DFT results

Zr6MoSb2 [P-62m, #189]; phonons alone in PBEsol, at 300 K; mean free path of electrons at 300 K: 2.8 nm
Ca3MgN [P6_3/mmc, #194]; phonons alone in PBEsol, at 300 K; mean free path of electrons at 300 K: 7.3 nm
NiCuAl3 [P3m1, #156]; phonons alone in PBEsol, at 300 K; mean free path of electrons at 300 K: 31.0 nm
Li2ZnGe [P6_3/mmc, #194]; phonons alone in PBEsol, at 300 K; mean free path of electrons at 300 K: 19.1 nm
LiNiZnSi [F-43m, #216]; phonons alone in PBEsol, at 300 K; mean free path of electrons at 300 K: 12.6 nm
Hf2AlB2 [P-6m2]; phonons alone in PBEsol, at 300 K; mean free path of electrons at 300 K: 10.7 nm
LiNiRhGe [F-43m, #216]; phonons alone in PBEsol, at 300 K; mean free path of electrons at 300 K: 18.1 nm
NbSiSb [P4/nmm, #129]; phonons alone in PBEsol, at 300 K; mean free path of electrons at 300 K: 24.5 nm